Computed values

PBEsol on HSE06 geometries run on GaAs (gallium arsenide), Na dopant on a Ga site, charge -1, spin 1/2, about C3v symmetry, nucleus: As with 3 Ga at 2.44 Å and 1 Na at 2.68 Å, with the most spin (remark: the isotropic part lacks core polarization; in a test radical the isotropic part was over 25% off the all-electron value) finished: ⁷⁵As isotropic hfcc = 41.6 MHz, axial component T of the As-75 hyperfine tensor (A∥ = a_iso + 2T) = 131 MHz